| crystal | space group | system | method | remark | result |
|---|---|---|---|---|---|
| α-PbO2-type GeO2 | - | (010) plane strained biaxially by -3% | rigid-ion Morse (force field) | - | energy relative to the unstrained cell 30.66 meV/atom; mean in-plane stress, positive in tension -18.01 GPa |
| Al6MnCa | P4/mmm | - | MACE-MPA-0 (machine-learned potential) | doubtful: it relaxed to a cell whose proportions differ from the given one's by over 8% | elastic constant C44 38.30 GPa; Poisson's ratio (Hill average) 0.298; longitudinal speed of sound in a polycrystal 6.450 km/s; transverse speed of sound in a polycrystal 3.457 km/s; elastic Debye temperature 428.2 K |
| ordered Cd0.4Hg0.6Se | I-4m2 | - | r²SCAN0 | - | theoretical smallest direct gap 1.136 eV |
| SnNiPd2 | P4/mmm | - | TM | - | formation energy -0.45 eV per atom |
| TaCs4Sb3N8 | P-4 | - | r2SCAN | - | theoretical band gap 1.99 eV |
| PdNSe2F6 | Cmmm | - | r²SCAN+D3(BJ) | - | density of states within about 0.2 eV of the Fermi level 0.138 states/eV per atom |
| RhPbF6 | R-3m | - | HSE06 | - | largest spin moment on one atom 0.749 μB |
| PN2Cl5 | P1 | - | PBEsol0 | - | theoretical smallest direct gap 5.195 eV |
| MnCsBr3 | P63/mmc | +2% (0001) biaxial strain, out-of-plane dimension fixed | PET-OMat-S (machine-learned potential) | not the ground state | energy relative to the unstrained cell 2.104 meV/atom; mean in-plane stress, positive in tension 0.453 GPa |
| CuO2 | P42/mnm | - | LDA (VWN) | - | theoretical band gap 0.00 eV |
| Sn2InPd3 | P-6m2 | - | SOGGA11 | - | density of states within about 0.2 eV of the Fermi level 0.480 states/eV per atom; shear modulus (Hill average) 35.57 GPa; Young's modulus (Hill average) 95.64 GPa; elastic constant C11 151.1 GPa; elastic constant C12 90.92 GPa; elastic constant C13 67.42 GPa |
| Ge4H8N2S2 | C2/c | - | HSE06 | - | theoretical smallest direct gap 3.894 eV; hole mass (harmonic mean over directions) 2.296 m_e |